Computed values

We ran r2SCAN+rVV10 on the reaction Si-O + H2O → Si-OH + H-O of one molecule with one Si-O bond in a-SiO$_{2}$ with a low mass density (at one 1.63 Å bond picked as typical, with the attacked Si bonded to 4 O, and the leaving O to 2 Si at an angle of 136° to the bond) (remark: this method missed its lab check on reaction energies; the glass is a bond-switching model) and found that its reaction energy relative to the gas-phase molecule and the pristine glass (negative = exothermic) is 0.34 eV. When CNH$_{2}$* → NH$_{2}$* + C* on Ru(10$\bar{1}$5) is calculated with optB88-vdW//rev-vdW-DF2 (remark: not checked against measurements), the reaction energy relative to isolated adsorbed species, without coadsorbate interactions is -0.61 eV.